Formula & Symmetry & System & Theory & Remark & ⁶⁷Zn HFC tensor eigenvalue of least magnitude [MHz] & Intermediate-magnitude principal value of the ⁶⁷Zn hyperfine tensor [MHz] & ⁶⁷Zn principal hyperfine coupling constant (largest in magnitude) [MHz] \\
\hline
alpha-Al2O3 & R-3c & La on Al's site next to Zn on Al's site, charge 0, spin 1/2, about C1 symmetry, nucleus: Zn with 4 O at 1.88 to 2.06 Å, part of the defect, 2.43 Å from the atom with the most spin & HSE & the isotropic part lacks core polarization & -8.79 & -9.83 & -12.0 \\
monoclinic gallia & - & Ca–Zn defect pair (Ca$_{Ga}$–Zn$_{Ga}$), charge -1, spin 1/2, on the Ga site with 4 O at a mean 1.84 Å and the Ga site with 6 O at a mean 2.00 Å, about C1 symmetry, nucleus: Zn with 4 O at 1.88 to 1.97 Å, part of the defect, 1.97 Å from the atom with the most spin & HSE & the isotropic part lacks core polarization & -11.7 & -12.6 & -17.2 \\
rutile SnO2 & P42/mnm & Al on Sn's site next to Zn on Sn's site, charge -2, spin 1/2, about Cs symmetry, nucleus: Zn with 5 O at 2.04 to 2.10 Å, part of the defect, 2.35 Å from the atom with the most spin & HSE & the isotropic part lacks core polarization & -3.94 & -4.08 & -4.49 \\
B4 zinc monoxide & - & Li–vacancy defect pair (Li$_{Zn}$–V$_{Zn}$), charge -1, spin 1, about C1 symmetry, nucleus: Zn with 4 O at 1.95 to 1.97 Å, 1.97 Å from the atom with the most spin, the lower in isotropic coupling's size of 2 such & HSE & the isotropic part lacks core polarization & -8.09 & -10.7 & -11.8 \\